First-principles data

DFT (r2SCAN) run on AgCu8 (R-3) finished: density of states within about 0.2 eV of the Fermi level = 0.288 states/eV per atom
hybrid DFT (HSE06) run on PtCuZn3 (C2/c), (001) surface, 6.5 Å film finished: density of states within about 0.2 eV of the Fermi level = 0.259 states/eV per atom
DFT (PBEsol) run on BPSe4 (I-4), neutral Se-on-B antisite, 30-atom cell, from the pure elements finished: formation energy = 2.40 eV
DFT (PBEsol) run on BaMnAs₂O₈ (C2/m), (100) facet, d_slab = 12.1 Å (remark: not the ground state) finished: largest spin moment on one atom = 2.396 μB
HSE06+D3(BJ) run on CuAs₇PS₇Br (P2₁/c), Cl_Br, 1 out of 4 finished: computed widest gap near the Fermi level = 2.565 eV, computed gap between filled and empty levels = 2.565 eV
OFR2 run on Co2PtSi2, (100) film, about 13 Å thick (on the ordered crystal's own axes), with Ni for the outermost Co finished: density of states within about 0.2 eV of the Fermi level = 0.651 states/eV per atom
DFT (PBEsol) run on Sr₃La₃Si₄ (C2), neutral V_Si (site 2 of 3), supercell size: 30 atoms, reference: pure elements finished: formation energy = 1.97 eV
DFT (PBEsol) run on beta-Sr₂SiO₄ (P2₁/c), Cu_Si, 1 out of 4 finished: computed widest gap near the Fermi level = 3.338 eV, computed gap between filled and empty levels = 0.504 eV
HSEsol run on YCoSb₂ (P4/nmm), (101) facet, d_slab = 7.8 Å (remark: doubtful) finished: work function = 4.37 eV
DFT (r2SCAN) run on LiTaCoGa (F-43m), (110) facet, d_slab = 6.2 Å finished: work function = 3.54 eV
DFT-LDA run on Ca₂Cu₄ZnGe₃ (P-4m2), neutral Zn_Cu (site 2 of 3), supercell size: 30 atoms, reference: pure elements (remark: doubtful: it includes the strain energy of another functional's geometry) finished: formation energy = -0.14 eV
HISS run on SiSe (Cmc21), sheet, 1 layer finished: mean electron effective mass = 0.30 electron masses
hybrid DFT (HSE06) run on BaYCuSe₃ (P2₁/m), (010) facet, d_slab = 4.1 Å finished: surface energy = 0.49 J/m²
DFT (r2SCAN) run on β-NiB₄O₇, Si_B (site 2 of 2), 1 out of 16 finished: net spin moment of the cell = 7 μB, largest spin moment on one atom = 1.584 μB
DFT (r2SCAN) run on AgInTe₂ (I-42d), Re_Ag, 1 out of 10 (remark: doubtful: the moment doesn't fit the electron count, so bands are partly filled on this k-mesh) finished: net spin moment of the cell = 1.75 μB, largest spin moment on one atom = 0.877 μB
DFT (r2SCAN) run on Y₂MnNi₄P₃ (P-4m2), neutral Nᵢ, supercell size: 40 atoms, reference: pure elements finished: formation energy = 0.55 eV
hybrid DFT (HSE06) run on Y₁₀CdAg (I4/mmm) finished: density of states within about 0.4 eV of the Fermi level = 1.231 states/eV per atom, shear modulus (Hill average) = 19.97 GPa, Young's modulus (Hill average) = 51.14 GPa, highest zone-centre vibration of the computed cell = 147.7 cm⁻¹, Poisson's ratio (Hill average) = 0.281, longitudinal speed of sound in a polycrystal = 3.646 km/s
hybrid DFT (HSE06) run on Nb₅Cr₄Fe (P4/mmm), (101) facet, d_slab = 9.0 Å finished: computed band gap = 0.00 eV
DFT-LDA run on L12 PdCu3 (Pm-3m), Mo substituting for Pd, 12.5% Mo finished: density of states within about 0.4 eV of the Fermi level = 0.506 states/eV per atom
DFT (PBEsol) run on Y₂RhSi₂, thin (100)-oriented layer, roughly 13 angstroms thick, using the ordered phase's crystallographic axes, outermost yttrium atoms replaced by lanthanum finished: density of states within about 0.2 eV of the Fermi level = 0.657 states/eV per atom
BLYP run on IrCoGe₄ (P4/mmm), (101) facet, d_slab = 13.3 Å finished: density of states within about 0.2 eV of the Fermi level = 0.482 states/eV per atom
DFT (r2SCAN) run on Y₅Ge₃ (P6₃/mcm), Si_Ge, 1 out of 12 finished: lattice constant a = 8.494 Å, lattice constant c = 6.439 Å, mean distance from the doped site to its 11 nearest neighbours = 3.220 Å, change in volume per atom = -0.123 %
DFT (PBEsol) run on ordered NbAs₀.₅P₀.₅ (Pc), Ta_Nb (next to 1 As and 5 P), 1 out of 16 finished: substitution energy = 0.18 eV
DFT (PBEsol) run on TaRu₂Fe (Fm-3m), (110) facet, d_slab = 4.3 Å finished: work function = 4.63 eV
DFT (r2SCAN) run on Zr₂Ni₃CuGa₂ (P3m1) finished: density of states within about 0.4 eV of the Fermi level = 0.523 states/eV per atom
SCAN run on C₃NH₅Br, I_Br in a sheet, 25% I-doped (remark: doubtful) finished: ionization potential = 6.72 eV
optPBE-vdW run on double perovskite LiLa₂SbO₆, (010) facet, d_slab = 8.6 Å finished: ionization potential = 5.76 eV
HISS+SOC run on SrLaAgSe₃ (P2₁/m), (100) facet, d_slab = 22.9 Å finished: computed smallest direct gap = 2.245 eV
optPBE-vdW run on SrPb2SnO (P4/mmm) finished: bulk modulus = 49 GPa
DFT-LDA run on HfGe₂, thin (100)-oriented layer, t ≈ 8 Å, outermost Ge atoms replaced with Pb finished: work function = 4.48 eV
r²SCAN+rVV10 run on Mg₂VRh₅B₂ (P4/mbm), Ti_V, 1 out of 4 finished: substitution energy = -1.05 eV
PBEsol+DMFT run on TiSi₃C₄ (Amm2), neutral V_Si (site 1 of 2), calculated in a cell of 64 atoms finished: largest lasting moment of a d shell in the paramagnet = 0.227 μB, largest instantaneous moment of a d shell = 1.477 μB